{"formula": "BaAu4Sn intermetallic", "sg": "F-43m", "xc": "HSE06 hybrid DFT", "remark": "doubtful: it includes the strain energy of another functional's geometry", "ΔHf [eV per atom]": -0.4}
{"formula": "LaO2 (lanthanum oxide)", "sg": "Fm-3m", "xc": "MACE-MPA-0 (machine-learned potential)", "ΔHf [eV per atom]": -2.9}
{"formula": "Ti2FePt9 intermetallic", "sg": "P4/mmm", "xc": "PET-OMat-S (machine-learned potential)", "remark": "not the ground state", "ΔHf [eV per atom]": -0.7}
{"formula": "ordered NiMoSi1.5Ge0.5", "sg": "P4mm", "xc": "MACE-MPA-0 (machine-learned potential)", "ΔHf [eV per atom]": -0.2}
{"formula": "ZnHg2SSe2", "sg": "P3m1", "xc": "DFT (PBEsol)", "ΔHf [eV per atom]": -0.2}
{"formula": "ZrNbPt2Pd4 intermetallic", "sg": "P4/mmm", "xc": "DFT (PBEsol)", "ΔHf [eV per atom]": -0.7}
{"formula": "Sr3Pb2O7 (strontium lead oxide)", "sg": "Cmcm", "xc": "N12", "remark": "doubtful: it includes the strain energy of another functional's geometry", "ΔHf [eV per atom]": -1.8}
{"formula": "ordered Zn0.5Cd0.5SnO3", "sg": "R3", "xc": "DFT-LDA", "remark": "doubtful: it includes the strain energy of another functional's geometry", "ΔHf [eV per atom]": -1.6}
{"formula": "ordered CsLaS0.5Se1.5", "sg": "P3m1", "xc": "PBEsol+D3(BJ)", "ΔHf [eV per atom]": -2.0}
{"formula": "Ga5AlP4As2", "sg": "Cm", "xc": "DFT (PBEsol)", "ΔHf [eV per atom]": -0.4}
{"formula": "Sr6SnSiNF", "sg": "F-43m", "xc": "DFT (PBEsol)", "ΔHf [eV per atom]": -1.1}
{"formula": "Mg2Sc2Co intermetallic", "sg": "I4/mmm", "xc": "LAK", "remark": "doubtful: it relaxed to a cell whose proportions differ from the given one's by over 8%", "ΔHf [eV per atom]": -0.2}